First-principles data

We ran r2SCAN on a Sc₇Co₂Se₂(010) slab (Imm2) (6.9 Å thick film) and found that its E_surf is 1.9 J/m^2.
When Mg₆In₈Ga (R-3) is calculated with PBEsol, the lowest Γ-point phonon frequency excluding acoustic modes (imaginary reported as negative) is 31.74 cm^-1.
We ran PET-OMat-S (machine-learned potential) on Hf₃Sc₃Rh₄In₆ (Amm2) and found that its incompressibility is 102 GPa.
We ran r2SCAN on germanium substituting for phosphorus (site 2 of 6) in WMo₃P₆As₂ (Cm) (sublattice concentration 1/18) and found that its electronic density of states near the Fermi level (within about 0.4 eV) is 0.208 states/eV per atom.
When RbAg3Se2 (C2/m) is calculated with PBEsol, the electronic density of states near the Fermi level (within about 0.4 eV) is 0.126 states/eV per atom.
When Fe3Ni2 (Pmna) is calculated with HSE06 (remark: doubtful: the cells may be in different spin or electronic states, so their differences needn't come from the stated change), the electronic density of states near the Fermi level (within about 0.2 eV) is 0.373 states/eV per atom, the spin polarisation of the electronic states near the Fermi level is -45.33 % and the maximum local spin moment is 3.116 μ_B. When Fe0.6Ni0.4 (alloy, Fm-3m) is measured, the ordered moment is 2.44 μB (polycrystal, for Fe, 298 K, disordered, neutron scattering).
We ran PBEsol on La substituting for V in VRh3 (Pm-3m) (1 in 8) and found that its substitutional energy is 0.9 eV.
We ran rev-vdW-DF2 on ZrIrIn₅ (P4/mmm) and found that its electronic density of states near the Fermi level (within about 0.4 eV) is 0.452 states/eV per atom.
When a thin film exposing the (100) face of BaZrN₂ (thickness of about 10 Å, with substitution of the outermost Ba by Pb) is calculated with HSE06, the ionization potential (IP) is 4.5 eV.
When an In₅GaP₆(100) slab (C2) (12.3 Å thick film) is calculated with HSE06, the E_surf is 0.7 J/m^2.
We ran r²SCAN+SOC on a TiTaMoRh(110) slab (F-43m) (11.1 Å thick film) and found that its electron work function is 4.6 eV.
When a CoGaGe(110) slab (F-43m) (7.9 Å thick film) is calculated with r2SCAN, the electron work function is 4.7 eV.
We ran SevenNet-l3i5 (machine-learned potential) on an Y₅Ru₄Ni(110) slab (P4/mmm) (4.8 Å thick film) and found that its E_surf is 1.0 J/m^2.
When a FeSn₄(101) slab (P4/mcc) (8.5 Å thick film) is calculated with MACE-MPA-0 (machine-learned potential), the E_surf is 0.5 J/m^2.
When the (101) surface of Y2Sc4Sn3O2 (I4/mmm) (8.5 Å film) is calculated with HISS (remark: doubtful: it includes the strain energy of another functional's geometry), the E_surf is 1.2 J/m^2.
We ran LDA on a neutral Ti-on-Rh antisite in Ti4Rh3 (R-3) (28-atom cell, Rh-rich) (remark: doubtful: it includes the strain energy of another functional's geometry) and found that its E_form is 2.1 eV.